First-principles data

With rev-vdW-DF2, we obtain for the band of the bend of SiH bonded to three Si (mixed with the rock of BH2 bonded to Si; 7 modes per cell) at the reacting site after the step BH3(g) → BH2* + H* (at two bonded surface atoms (bare Si and bare Si)) on otherwise H-covered Si(110) (1.3 nm² cell) (remark: the product may have lower forms) an intensity-weighted mean harmonic frequency of 611 1/cm. Calculations on a free-standing 0.61 nm diameter [110] nanowire of ZrN in Fm-3m (8 atoms per repeat, as Zr4N4) with DFT-r2SCAN yield a proportion of bulk bonds up to 2.75 Å long missing from the unrelaxed as-cut structure of 33 % and an undercoordinated atom fraction (as cut, before relaxation) of 100 %. With scalar-relativistic r2SCAN, we obtain for a pair of neutral Ca and Ti atoms in vacuum (lowest electronic state found, head-on collision, vs. center-of-mass energy) (remark: not checked against measurements) a minimum internuclear distance at a collision energy of 1000 eV of 0.4823 Å and a minimum internuclear distance at a collision energy of 3000 eV of 0.3206 Å. With r2SCAN+rVV10, we obtain for wurtzite AlN co-doped with Zn on 2.08% of cation sites and O on 2.08% of anion sites (σ = 0, single SQS configuration, Al47ZnN47O) an average volume per cation of 20.79 Å³, a c/a axial ratio of 1.603 and an average internal cell parameter u, in units of c of 0.3813.